Calculated properties

formula, space group, method, computed minimum vertical band gap [eV]
AlO3Y, "R3m, No. 160", HSE06@PBE, 3.712